AlHg₂Mg₂ (space group P3, No. 143) / r2SCAN meta-GGA / net magnetic moment μ 0.00 μB/atom
Sr₂CeO₄ (distrontium cerate) (space group Pbam, No. 55) / r2SCAN meta-GGA / net magnetic moment μ 0.00 μB/atom
RhLi₇ (space group Fm3̄m, No. 225) / DFT (PBEsol) / net magnetic moment μ 0.00 μB/atom
CH₂ClF (HCFC-31) (space group P2₁, No. 4) / rev-vdW-DF2 / net magnetic moment μ 0.00 μB/atom